Computed values

[r2SCAN meta-GGA] Ti5CuSb2 in I4/mcm, (321) surface: WF = 4.10 eV
[r2SCAN+rVV10] (111)-oriented L12 ScAl3 surface: WF = 4.42 eV
[DFT (PBE)] (111)-oriented CsCl-type ThBi surface: WF = 3.40 eV
[r2SCAN meta-GGA] (001)-oriented BaPaIr2 surface in Pmmn, no. 59: WF = 1.83 eV
[DFT (PBE)] A15 Mo3Al in Pm-3n, (100) surface: WF = 4.26 eV
[DFT (PBE)] (10-12)-oriented KAuGe surface in P63/mmc, no. 194: WF = 3.29 eV
[DFT (PBE)] (10-10)-oriented NiAs-type IrSn surface: WF = 4.41 eV
[r2SCAN meta-GGA] (01-15)-oriented RbLa2H2S2 surface in P-3m1, no. 164: WF = 2.38 eV
[r2SCAN meta-GGA] Pr2MgNi2 in P4/mbm, (110) surface, no spin: WF = 3.10 eV
[DFT (PBE)] (101)-oriented tetragonal Zr2Fe surface, without spin polarization: WF = 3.73 eV
[r2SCAN meta-GGA] Pt2ZrSn in Fm-3m, (111) surface: WF = 4.61 eV
[DFT (PBE)] (112)-oriented CeRh2Si2 surface in I4/mmm, no. 139: WF = 3.95 eV
[r2SCAN meta-GGA] (10-10)-oriented Er3Pt4 surface in R-3, no. 148: WF = 3.41 eV
[r2SCAN meta-GGA] (10-10)-oriented Li2Ac3Rh7 surface in P63/mmc, no. 194: WF = 2.75 eV
[r2SCAN meta-GGA] (0001)-oriented CuGaAl surface in R-3m, no. 166: WF = 4.52 eV
[r2SCAN+rVV10] (001)-oriented AlZrTe surface in P4/nmm, no. 129: WF = 4.82 eV
[DFT (PBE)] (111)-oriented LiScHf2Ge2 surface in P-4m2, no. 115: WF = 3.96 eV
[r2SCAN+rVV10] (111)-oriented L12 PtAu3 surface: WF = 5.41 eV
[DFT (PBE)] (211)-oriented La3Al surface in Pm-3m, no. 221: WF = 2.87 eV
[r2SCAN meta-GGA] (411)-oriented Er5Pt3 surface in I4/mcm, no. 140: WF = 3.14 eV
[r2SCAN meta-GGA] (100)-oriented Hf3P2 surface in Pnma, no. 62: WF = 3.97 eV
[r2SCAN meta-GGA] (001)-oriented RbPd5Pb3 surface in P4/mmm, no. 123: WF = 1.33 eV
[DFT (PBE)] (111)-oriented ThPb3 surface in Pm-3m, no. 221: WF = 3.73 eV
[r2SCAN+rVV10] PtPb2 in I4/mcm, (110) surface: WF = 3.96 eV